DFT results

intermetallic Pd2CuSn [P4/mmm] was studied in DFT-PBEsol, where its compression modulus equals 166 GPa.
Within DFT-PBEsol, Sc2GeO4 [Fd-3m] (under 16 GPa pressure) is found to have an atomic volume of 11.7 Å3/atom.